## zinc-blende Si₀.₅Ge₀.₅
PET-OMAD-S (machine-learned potential) results
relative energy E_rel (reference: Cm structure): -3.56 meV/atom